Simulation summary

Q: What does RPBE//rev-vdW-DF2 give for the surface reaction AlH$_{2}$I* → AlHI* + H* over η2-CuAl(001) (Al/Cu termination, b < c < a setting) (remark: this method puts whole depositions too far uphill)?
A: The Δ$_{r}$E for separately adsorbed species is 0.26 eV.

Q: What does r2SCAN+rVV10//rev-vdW-DF2 give for breakdown of AlH$_{2}$(CH$_{3}$) already adsorbed on Al/Ru-terminated RuAl(110) into AlH$_{2}$* and CH$_{3}$* (remark: this method puts whole depositions too far uphill; a bond is so stretched that an adsorbate may be little more than its pieces; the slab's lower magnetic state isn't used)?
A: The Δ$_{r}$E for separately adsorbed species is 0.84 eV.

Task: estimate the HSE06-D3(BJ)//r2SCAN+rVV10 with a ωB97M-V cluster correction result for the etch step (*Si)3SiF + Br(g) → (*Si)2SiBrF + *Si• (Br• breaking the Si-Si back bond) on Si(111) whose top-layer Si atoms each carry one F (simulation cell with a 1.15 nm² cross-section parallel to the surface) (remark: not checked against measurements; its electronic state is in doubt; without the halogen atom's spin-orbit coupling).
Answer: ΔE$_{rxn}$ (separated reactants → product) -0.85 eV

Task: estimate the rev-vdW-DF2 result for Al(CH$_{3}$)$_{2}$BrCl(ads) → Al(CH$_{3}$)$_{2}$Br(ads) + Cl(ads) on Al-terminated D023-ZrAl$_{3}$(110) (remark: this method puts whole depositions too far uphill).
Answer: Δ$_{r}$E for separately adsorbed species -0.44 eV

Q: What does optB88-vdW//rev-vdW-DF2 give for cyclo[C(CH$_{3}$)CH(O)CHCHCH]_ads → cyclo[C(CH$_{3}$)CH(O)CHCCH]_ads + H_ads at the iridium (100) surface (remark: not checked against measurements)?
A: The Δ$_{r}$E for separately adsorbed species is 0.36 eV.

Task: estimate the RPBE//r2SCAN+rVV10 result for the reaction SiH2CH3* + H* → SiH2* + CH4(g) (elimination from an adsorbed fragment; the group's CH3 leaves with the other site's H) at the two atoms of one dimer (Ge-SiH2CH3 and Ge-H) on H/Ge(001)-(2×1), H-covered everywhere but the reaction site (cell cross-section 2.56 nm² parallel to the surface) (remark: not checked against measurements).
Answer: reaction energy to separated products at the most favourable site found 0.65 eV

Q: What does r2SCAN+rVV10//rev-vdW-DF2 give for the elementary step CH$_{3}$OH* + * → CH$_{2}$OH* + H* on Ni$_{2}$Al$_{3}$(10$\bar{1}$1) with Al termination (remark: not checked against measurements)?
A: The Δ$_{r}$E for separately adsorbed species is -0.58 eV.

Q: What does rev-vdW-DF2 give for the O$_{2}$* → 2O* step on Ru(10$\bar{1}$5) precovered with N,N'-dimethylacetamidinate (Me-amd) at 2.4 per nm² (1.69 nm² cell, Me-amd: N,N'-dimethylacetamidinate) (remark: not checked against measurements; an adsorbed state may be short-lived; it may split as it lands)?
A: The Δ$_{r}$E for separately adsorbed species is -3.49 eV.

Task: estimate the r2SCAN on r2SCAN+rVV10 geometries result for the reaction Si-O + H2S → Si-SH + H-O of one molecule with one Si-O bond in organosilicate glass (SiCOH) with one methyl group to three Si (modelled as Si30C10O55H30) (at one 1.62 Å bond picked as typical, with the attacked Si bonded to 4 O, and the leaving O to 2 Si at an angle of 136° to the bond) (remark: the same calculation in r2SCAN+rVV10 missed its lab check on reaction energies; the glass is a bond-switching model).
Answer: reaction energy relative to the gas-phase molecule and the pristine glass (negative = exothermic) 1.56 eV

Task: estimate the HSE06-D3(BJ)//r2SCAN+rVV10 with a CCSD(T) cluster correction result for the etch step (*N)3Si(NH2) + HF(g) + H2O(g) → (*N)3SiF + H2O(g) + NH3(g) (HF replacing NH2, with H2O as the proton's relay) on (10$\bar{1}$0)-oriented β-Si$_{3}$N$_{4}$ covered by NH$_{2}$ and NH species at respective areal densities of 4.5 and 4.5 per nm² (computational cell spanning 1.32 nm² in the surface plane) (remark: not checked against measurements).
Answer: ΔE$_{rxn}$ with reactants and products at infinite separation -0.89 eV and energy of reaction from infinitely separated reactants to surface-bound products prior to desorption -1.91 eV

Q: What does optB88-vdW//rev-vdW-DF2 give for the reaction Al(acac)Cl2* → Al(acac)Cl* + Cl* on Al/Cu-terminated θ-CuAl2(101) (acac: acetylacetonate) (remark: this method puts whole depositions too far uphill)?
A: The Δ$_{r}$E for separately adsorbed species is -0.43 eV.

Q: What does r2SCAN+rVV10//rev-vdW-DF2 give for CHOH* → COH* + H* on Rh(100) (remark: not checked against measurements)?
A: The Δ$_{r}$E for separately adsorbed species is -0.82 eV.

Task: estimate the RPBE//rev-vdW-DF2 result for the step in which adsorbed N$_{2}$H$_{4}$ and adsorbed F react to give adsorbed NH$_{2}$NH and adsorbed HF on Pt(111) (remark: not checked against measurements).
Answer: Δ$_{r}$E for separately adsorbed species -0.37 eV

Task: estimate the r2SCAN+rVV10 result for the reaction Ga-O + H2O → Ga-OH + H-O of one molecule with one Ga-O bond in amorphous InGaZnO4 (at one 1.84 Å bond picked as typical, with the attacked Ga bonded to 4 O, and the leaving O to 2 Ga and 1 Zn at angles of 118° and 122° to the bond) (remark: this method missed its lab check on reaction energies; a learned potential made the glass; other bonds change too; the search is unsure in glasses with a metal; the attacked bond doesn't fully break; includes a lasting rearrangement of the glass).
Answer: reaction energy relative to the gas-phase molecule and the pristine glass (negative = exothermic) 0.60 eV

Q: What does r2SCAN+rVV10 give for the reaction CH3* + H* → CH4(g) (recombinative desorption) at two bonded surface atoms (In-CH3 and As-H) on otherwise clean InAs(110) surface (cell cross-section 1.57 nm² parallel to the surface) (remark: not checked against measurements)?
A: The reaction energy to the separated products is -0.44 eV, the reaction energy with products still adsorbed is -0.65 eV and the desorption energy E$_{des}$ (gaseous product) is 0.21 eV.

Q: What does rev-vdW-DF2//r2SCAN+rVV10 give for the reaction O-H* + O-Sn(iPr)(NMe2)2* → (O)2Sn(iPr)(NMe2)* + HNMe2 (later ligand exchange; following O-H* + Sn(iPr)(NMe2)3 → O-Sn(iPr)(NMe2)2* + HNMe2; the grafted Sn is bonded to one O of the surface) on non-crystalline SiO$_{2}$ bearing 4.1 surface OH groups per nm² (calculated in a cell of 1.45 square nanometers) (remark: not checked against measurements; may be largely strain; one patch of a glass that a learned potential made)?
A: The reaction energy to the separated products is 0.58 eV, the ΔE$_{rxn}$ to the adsorbed products, prior to product desorption is -0.16 eV and the desorption energy of the gaseous byproduct is 0.74 eV.

Q: What does r2SCAN+rVV10//rev-vdW-DF2 give for the reaction CH3CH2CH2CH3* → CH3CH2CH2CH2* + H* on Si-terminated HfSi(210) (axes b < c < a) (remark: not checked against measurements)?
A: The Δ$_{r}$E for separately adsorbed species is 0.52 eV.

Task: estimate the RPBE//rev-vdW-DF2 result for Si$_{3}$H$_{8}$* → SiH$_{3}$SiH$_{2}$SiH$_{2}$* + H* on the Ni/Si-terminated NiSi(010) surface (lattice parameters b < a < c) (remark: not checked against measurements; an adsorbate has partly split).
Answer: Δ$_{r}$E for separately adsorbed species -0.84 eV

Q: What does optB88-vdW//rev-vdW-DF2 give for the dissociation of adsorbed Al(CH$_{3}$CH(CH$_{2}$)CH$_{3}$)(CH$_{2}$CHCH$_{2}$) into adsorbed Al(CH$_{3}$CH(CH$_{2}$)CH$_{3}$) and CH$_{2}$CHCH$_{2}$ on Al-terminated NiAl(100) (remark: this method puts whole depositions too far uphill)?
A: The Δ$_{r}$E for separately adsorbed species is -0.82 eV.

Task: estimate the RPBE//r2SCAN+rVV10 result for the reaction H* + Br* → HBr(g) (recombinative desorption) at neighbouring atoms of two dimers in one row (Ge-H and Sn-Br) on (001)-(2×1) surface of Ge, clean away from the reaction site (cell cross-section 2.56 nm² parallel to the surface) (remark: not checked against measurements).
Answer: reaction energy to the separated products 1.20 eV

Q: What does r2SCAN+rVV10 give for the reaction SiH2Cl* → SiHCl* + H* (decomposition of an adsorbed fragment; the group's H moves to a surface Si atom that is three or more bonds from its site, and its Si atom bonds to a surface Si atom that is two bonds from its site) at the two atoms of one dimer (Si-SiH2Cl and Ge-Cl) on (001)-(2×1) surface of Si, clean away from the reaction site (cell cross-section 2.36 nm² parallel to the surface) (remark: not checked against measurements; a bare dimer is flat rather than buckled in some state; the reference surface relaxed to a lower form)?
A: The reaction energy is -0.60 eV.